## hydroxylated m-HfO₂(001) slab with 7.6 bridge-bonded OH per nm² of surface, C atom (bonded to H and 2 C; one of 5 alike) of intact adsorbed aniline, coverage 0.95 per nm²
HSE06 ΔSCF on r2SCAN+rVV10 geometries results
remark: not checked against measurements
C 1s core-level shift (CLS) vs. C bonded to H and 2 C in gas-phase aniline, averaged over 5 such atoms: -0.02 eV

## hydroxylated m-ZrO₂(-111) slab with 4.5 bridge-bonded OH per nm² of surface, C atom (bonded to 3 H and N; one of 3 alike) of intact adsorbed NMe3, coverage 0.75 per nm²
HSE06 ΔSCF on r2SCAN+rVV10 geometries results
remark: not checked against measurements
core-level C 1s binding-energy shift (relative to C bonded to 3 H and N in gaseous NMe3): -0.98 eV

## β-Si₃N₄(0001) surface with 6.0 NH₂ and 6.0 NH groups per nm², C atom (in C5H5Ni; bonded to H, 2 C and Ni; one of 2 alike) of the adsorbed product of the step N-H* + NiCp2 → N-Ni(C5H5)* + CpH, coverage 0.67 per nm²
HSE06 ΔSCF on r2SCAN+rVV10 geometries results
remark: not checked against measurements; the product may have lower forms
ΔE_B(C 1s) relative to C bound to 4 H in CH₄(g): -3.37 eV

## SiO₂ on (11-20)-oriented SiC (4H polytype), C atom (bonded to 3 Si at 1.77 to 1.79 Å; 2.1 Å from the defect's centre; 2.0 Å into the 4H-SiC from the interface) at a Si vacancy (charge -2; spin moment 2 μB; 3.8 Å into the 4H-SiC from the interface) in a stack
HSE06 ΔSCF results
remark: atoms' shifts narrowly missed their lab check; one small model of the interface; the mean of any spin-split line
C 1s chemical shift relative to the same atom in the absence of the defect: -2.71 eV

## surface-hydroxylated anatase TiO₂(001) (4.7 OH_t/nm²), C atom (in C7H11NTi; bonded to 3 H and N; one of 2 alike) of the adsorbed product of the step O-H* + O-Ti(C5H5)(NMe2)2* → (O)2Ti(C5H5)(NMe2)* + HNMe2 (earlier: TiCp(NMe2)3 binds at O-H and loses NMe2 as HNMe2), coverage 0.78 per nm²
PBEsol ΔSCF on r2SCAN+rVV10 geometries results
remark: not checked against measurements; the real surface's full reconstruction is left out; the product may have lower forms
core-level C 1s binding-energy shift (relative to C bonded to 3 H and N in gaseous TiCp(NMe2)3): -0.11 eV

## hydroxylated alpha-phase Al₂O₃ (0001) with 15.3 × 10¹⁴ bridging OH groups per cm², C atom (in C6H14O3V; bonded to H, O and 2 C; one of 2 alike) of the adsorbed product of the step O-H* + VO(OiPr)3 → O-VO(OiPr)2* + iPrOH, coverage 0.73 per nm²
PBEsol ΔSCF on r2SCAN+rVV10 geometries results
remark: not checked against measurements; the product may have lower forms
core-level C 1s binding-energy shift (relative to C bonded to H, O and 2 C in gaseous VO(OiPr)3): -0.78 eV